{"compound": "ScAsS", "space_group": "P4/nmm", "system": "neutral Vac_S, supercell size: 48 atoms", "method": "DFT-r2SCAN", "remark": "doubtful: the moment doesn't fit the electron count, so bands are partly filled on this k-mesh", "total spin moment per cell [Bohr magnetons]": 1.19, "maximum local spin moment [Bohr magnetons]": 0.086}
{"compound": "AgSeO3", "space_group": "P-1", "method": "HSE06+D3(BJ)", "computed bandgap energy [eV]": 0.65}
{"compound": "SrZnGa", "space_group": "P63/mmc", "system": "Ni substituting for Zn, 1 in 8", "method": "DFT-r2SCAN", "remark": "doubtful: it relaxed to a cell whose proportions differ from the given one's by over 8%", "substitutional energy [eV]": 0.40}
{"compound": "Sc5AsSe4", "space_group": "Immm", "system": "(100)-oriented surface, slab thickness = 5.7 Å", "method": "DFT-r2SCAN", "electronic density of states near the Fermi level (within about 0.2 eV) [states/eV per atom]": 0.464}